1. WC-type hafnium monosulfide, (0001) facet: r2SCAN electron work function 5.02 eV
2. BaCaH4 (P21/c): r2SCAN net spin moment 0.00 μB/atom
3. B8LiRe2Y (Pmc2_1): a learned potential, on a structure that the potential relaxed and DFT didn't volume of the MLFF-optimized structure without DFT optimization 9.88 A^3/atom, MLIP formation energy (MLIP-relaxed structure, no DFT relaxation) -0.369 eV atom⁻¹, MLP-predicted formation energy with respect to competing phases for a structure relaxed by the MLP only, without DFT 108 meV atom⁻¹
4. Al5N4Sc8 (P6_3/m): r2SCAN calculated bandgap 0.00 eV